HSE06 on r2SCAN geometries gives an O atom (bonded to 1 In, 1 Ga and 1 Zn; to 1 In, 1 Ga and 2 Zn without the defect; 1.81 Å from the defect) at interstitial H (charge -1; as a hydroxyl; nearest metals Zn at 2.3 Å, In at 2.6 Å, Zn at 2.9 Å, In at 2.9 Å and Ga at 2.9 Å) in low-density a-InGaZnO4 model with ρ = 5.53 g·cm⁻³ (remark: such values missed their lab check; a learned potential made the glass; metals trap two of the electrons, and in HSE06 such forms are almost never as stable as charge +1) a NQCC C_Q for ¹⁷O of -4.01 MHz.

HSE06 on r2SCAN geometries gives a Zn atom (neighbours O at 1.96, 1.97, 1.98 and 2.05 Å; H at 1.84 Å; nearest metal Zn at 2.89 Å; 1.84 Å from the defect) at interstitial H (charge 0; as H on metal; nearest metals Zn at 1.8 Å, Zn at 1.8 Å, Zn at 2.7 Å, Zn at 2.9 Å and Zn at 2.9 Å) in amorphous Ga-Zn mixed oxide with a molar Ga-to-Zn ratio of 1:5 (remark: a learned potential made the glass; this form is never the stable one in HSE06) a site-projected s spin magnetisation (PAW sphere) of -0.010 electrons, a p spin population ρp inside the atom's PAW sphere of -0.001 electrons and a d component of the site-projected spin magnetisation (PAW sphere) of 0.054 electrons.

B2GP-PLYP-D3(BJ)//ωB97X-D3(BJ) predicts that the reaction TiCl(OH)3(g) + e⁻ → TiCl(OH)2⁺(g) + OH(g) + 2e⁻ (remark: not checked against measurements) has a thermochemical reaction threshold ΔE(0 K) of 12.34 eV.

transition-state theory on r2SCAN+rVV10 predicts that the reaction [CH3S]* + Ru(EtCp)2 → EtCp* + [CH3S]Ru(EtCp) (Ru(EtCp)2 = bis(ethylcyclopentadienyl)ruthenium) at a full inhibitor layer of methanethiol (bound by MeSH → CH3S* + ½ H2; 6.2 per nm²) on bare TiN(100) slab (1.78 nm² surface unit cell, gas-phase pressure of 10 Pa) (remark: not checked against measurements; from a constrained structure, not a true saddle; the final products' energy is unknown; with estimated vibrations) has a log10 of net reaction events per site per second at 150 °C, disregarding competing reactions of -64.8, a log10 of net reaction events per site per second at 250 °C, disregarding competing reactions of -52.6 and a log10 of net reaction events per site per second at 350 °C, disregarding competing reactions of -44.3.

r2SCAN gives P replacing As (PAs) in CuAu-ordered GaAlAs2 in #115 (chemically ordered alloy) a Bader charge of the P atom in charge state 0 of -1.57 e.

HISS predicts that interstitial Ag near the interface of amorphous HfO2 on amorphous In3GaZn2O8 (0.5 Å into the amorphous In3GaZn2O8 from interface 2, bonded to 4 O at charge +3, bonded to 3 O + 1 Zn at charge +1) (remark: one site in one model; shallow levels aren't counted; includes a wider rearrangement of the stack) has a stable charge state at the a-In3GaZn2O8 VBM of 3 e and an equilibrium defect charge in the n-type limit, EF = EC of amorphous In3GaZn2O8 of 1 e.

RPBE-D3//r2SCAN+rVV10 gives W(NtBu)2(NMe2)2 adsorbed on chlorinated monoclinic HfO2(-111), with 2.3 terminal Cl and 6.9 bridging Cl per nm² (coverage 0.57 per nm², intact) (remark: not checked against measurements) an adsorption energy, negative when adsorption is favourable of -0.84 eV.

LC-ωPBE-D3(BJ)/SMD//B3LYP-D4 predicts that H3O⁺-assisted hydrolysis of Si(OH)3–OSi(OH)3 (a cluster mimicking SiO2) at the Si–O bond in water (1 further explicit water, etchant at 1 mol/L, associative path) (remark: this method missed its lab check; with so few waters the separated reactants lie too high, so the etchant seems too reactive) has an overall free-energy barrier ΔG‡ (25 °C, largest climb from the reactants or any earlier minimum) of 85.9 kJ/mol and a per-bond log10 TST rate (rate in s⁻¹) for 1 M etchant at T = 25 °C of -2.3.

r2SCAN+rVV10 gives Al:HfO2 in the antipolar Pbca phase, 18.8 cation% Al, with compensating V_O on 4.69% of O sites (stress-free, Hf26Al6O61 SQS supercell, one configuration) a mean Bader net atomic charge on aluminum of 2.58 e, a mean Bader net atomic charge on hafnium of 2.72 e and a mean Bader net atomic charge on oxygen of -1.41 e.

scalar-relativistic CCSD(T) gives an isolated pair of neutral Sc and Ba atoms (lowest electronic state found, spin-unrestricted) (remark: unlike r2SCAN's) a twice the total spin projection (2S_z) at 0.4 Å of 3 and a twice the total spin projection (2S_z) at 0.45 Å of 1.

HSE06 on r2SCAN geometries gives an O atom (bonded to 2 In and 2 Zn; 2.88 Å from the defect) at interstitial H (charge +1; as a hydroxyl; nearest metals Zn at 2.4 Å, Zn at 2.6 Å, Zn at 2.9 Å, In at 2.9 Å and In at 3.4 Å) in amorphous In-Ga-Zn oxide (In:Ga:Zn = 1:1:2) (remark: such values missed their lab check; a learned potential made the glass; the sign means little, as η is near 1) a NQCC C_Q for ¹⁷O of -1.78 MHz.

PBEsol on rescaled r2SCAN geometries predicts that a free-standing 2.93 nm thick (100) film of PtAl in P213 (24 atomic layers, both faces Al/Pt-terminated and cut 0.92 Å above the next Al/Pt layer) (remark: this method missed its lab check on elements' work functions) has a WF of 4.57 eV.